We ran r2SCAN+U on tetragonal Br1 Cu1 La1 O7 Ta2 (space group No. 123) and found that its magnitude of the Cu spin magnetic moment with spin-orbit coupling is 0.64 Bohr magnetons.
We ran r2SCAN+U on orthorhombic F6 Fe1 Fr1 Mn1 (space group No. 74) and found that its magnitude of the Mn spin magnetic moment with spin-orbit coupling is 4.18 Bohr magnetons and its magnitude of the Fe spin magnetic moment with spin-orbit coupling is 4.05 Bohr magnetons.
We ran r2SCAN meta-GGA on orthorhombic Li1 O8 Pu2 Tl1 (space group No. 65) and found that its magnitude of the Pu spin magnetic moment with spin-orbit coupling is 1.71 Bohr magnetons.
When Ce2BiN (space group P4/nmm) is calculated with r2SCAN+rVV10, the magnitude of the Ce spin magnetic moment with spin-orbit coupling is 0.86 Bohr magnetons and the net spin moment μ_S from a spin-orbit calculation is 1.91 μB per formula unit.
When monoclinic Am1 K5 O6 (space group No. 12) is calculated with r2SCAN meta-GGA, the magnitude of the Am spin magnetic moment with spin-orbit coupling is 0.23 Bohr magnetons and the net spin moment μ_S from a spin-orbit calculation is 0.38 μB per formula unit.
When orthorhombic Cs1 Fe1 Pu1 Se3 (space group No. 63) is calculated with r2SCAN+rVV10, the magnitude of the Fe spin magnetic moment with spin-orbit coupling is 3.31 Bohr magnetons and the magnitude of the Pu spin magnetic moment with spin-orbit coupling is 4.50 Bohr magnetons.
When cubic Cl6 Cr1 Cs2 Tl1 (space group No. 225) is calculated with r2SCAN+U+rVV10, the magnitude of the Cr spin magnetic moment with spin-orbit coupling is 2.77 Bohr magnetons.
We ran r2SCAN+U+rVV10 on MnRe2O8 (space group C2/m) and found that its magnitude of the Mn spin magnetic moment with spin-orbit coupling is 4.19 Bohr magnetons.